First-principles data

gaseous ZrCp2Cl, name: chlorobis(cyclopentadienyl)zirconium by ωB97M-V//ωB97X-D3(BJ) (remark: not checked against measurements) → vertical ionization energy 6.11 eV, adiabatic ionization energy 6.11 eV, vertical electron affinity 0.29 eV